DFT results

G0W0 from r2SCAN, before the exciton run on Cs₂ScGaS₄ (#5) finished: calculated G₀W₀ quasiparticle gap (excitonic effects neglected) = 5.02 eV
G0W0 from r2SCAN, before the exciton run on Sr12(O2)13 (P-1) finished: calculated G₀W₀ quasiparticle gap (excitonic effects neglected) = 1.89 eV
G0W0 from r2SCAN, before the exciton run on RuSi4P4 (P1) finished: calculated G₀W₀ quasiparticle gap (excitonic effects neglected) = 1.97 eV
G0W0 from r2SCAN, before the exciton run on Ca₂MgP₂ (#62) finished: calculated G₀W₀ quasiparticle gap (excitonic effects neglected) = 2.61 eV
G0W0 from r2SCAN, before the exciton run on lithium metaborate (LiBO₂) (#92) finished: calculated G₀W₀ quasiparticle gap (excitonic effects neglected) = 11.19 eV
G0W0 from r2SCAN, before the exciton run on LiBeBO₃ (#4) finished: calculated G₀W₀ quasiparticle gap (excitonic effects neglected) = 11.37 eV
G0W0 from r2SCAN, before the exciton run on aluminium molybdate (Al₂Mo₃O₁₂) (#167) finished: calculated G₀W₀ quasiparticle gap (excitonic effects neglected) = 6.58 eV
G0W0 from r2SCAN, before the exciton run on smithsonite (zinc(II) carbonate) finished: calculated G₀W₀ quasiparticle gap (excitonic effects neglected) = 6.90 eV
G0W0 from r2SCAN, before the exciton run on cubic caesium tin chloride (#221) finished: calculated G₀W₀ quasiparticle gap (excitonic effects neglected) = 1.87 eV
G0W0 from r2SCAN, before the exciton run on CsNaSe (P4/nmm) finished: calculated G₀W₀ quasiparticle gap (excitonic effects neglected) = 4.04 eV
G0W0 from r2SCAN, before the exciton run on yttrium oxide bromide (YOBr) (#166) finished: calculated G₀W₀ quasiparticle gap (excitonic effects neglected) = 6.22 eV
G0W0 from r2SCAN, before the exciton run on caesium titanium bromide (Cs₂TiBr₆) (#225) finished: calculated G₀W₀ quasiparticle gap (excitonic effects neglected) = 3.67 eV
G0W0 from r2SCAN, before the exciton run on Rb₂SbBrCl₄ (#1) finished: calculated G₀W₀ quasiparticle gap (excitonic effects neglected) = 5.54 eV
G0W0 from r2SCAN, before the exciton run on calcium magnesium orthosilicate olivine finished: calculated G₀W₀ quasiparticle gap (excitonic effects neglected) = 8.02 eV
G0W0 from r2SCAN, before the exciton run on K4SBr2 (R-3m) finished: calculated G₀W₀ quasiparticle gap (excitonic effects neglected) = 4.33 eV
G0W0 from r2SCAN, before the exciton run on Cs₂NaBr₃ (#71) finished: calculated G₀W₀ quasiparticle gap (excitonic effects neglected) = 6.73 eV
G0W0 from r2SCAN, before the exciton run on Ti2N2BrCl (Pc) finished: calculated G₀W₀ quasiparticle gap (excitonic effects neglected) = 3.76 eV
G0W0 from r2SCAN, before the exciton run on tetragonal SrZrO3 (I4/mcm) finished: calculated G₀W₀ quasiparticle gap (excitonic effects neglected) = 5.81 eV
G0W0 from r2SCAN, before the exciton run on thoreaulite (SnTa₂O₆) finished: calculated G₀W₀ quasiparticle gap (excitonic effects neglected) = 3.71 eV
G0W0 from r2SCAN, before the exciton run on Li₃AlP₂ (#72) finished: calculated G₀W₀ quasiparticle gap (excitonic effects neglected) = 2.94 eV
G0W0 from r2SCAN, before the exciton run on sodium hexafluorophosphate (NaPF₆) (#148) finished: calculated G₀W₀ quasiparticle gap (excitonic effects neglected) = 13.65 eV
G0W0 from r2SCAN, before the exciton run on dilithium oxalate (Li₂C₂O₄) (#2) finished: calculated G₀W₀ quasiparticle gap (excitonic effects neglected) = 7.34 eV
G0W0 from r2SCAN, before the exciton run on KLiS (P4/nmm) finished: calculated G₀W₀ quasiparticle gap (excitonic effects neglected) = 5.27 eV
G0W0 from r2SCAN, before the exciton run on elpasolite Cs2KScCl6 (Fm-3m) finished: calculated G₀W₀ quasiparticle gap (excitonic effects neglected) = 7.70 eV
G0W0 from r2SCAN, before the exciton run on cubic perovskite barium zirconium oxide finished: calculated G₀W₀ quasiparticle gap (excitonic effects neglected) = 5.16 eV
G0W0 from r2SCAN, before the exciton run on lithium hexafluorophosphate (LiPF₆) (#148) finished: calculated G₀W₀ quasiparticle gap (excitonic effects neglected) = 14.25 eV
G0W0 from r2SCAN, before the exciton run on lithium chlorate (LiClO₃) (#1) finished: calculated G₀W₀ quasiparticle gap (excitonic effects neglected) = 7.35 eV
G0W0 from r2SCAN, before the exciton run on antifluorite disodium selenide finished: calculated G₀W₀ quasiparticle gap (excitonic effects neglected) = 4.22 eV
G0W0 from r2SCAN, before the exciton run on dirubidium tungstate (Rb₂WO₄) (#12) finished: calculated G₀W₀ quasiparticle gap (excitonic effects neglected) = 7.38 eV
G0W0 from r2SCAN, before the exciton run on KAlSCl₂ (#46) finished: calculated G₀W₀ quasiparticle gap (excitonic effects neglected) = 6.37 eV
G0W0 from r2SCAN, before the exciton run on NaCl-type baria finished: calculated G₀W₀ quasiparticle gap (excitonic effects neglected) = 3.84 eV
G0W0 from r2SCAN, before the exciton run on MgSiF6 (R-3) finished: calculated G₀W₀ quasiparticle gap (excitonic effects neglected) = 13.69 eV